{"compound": "Hf2CoCuSn2", "space_group": "#115", "method": "r2SCAN", "shear modulus [GPa]": 80, "Young's modulus of elasticity [GPa]": 200}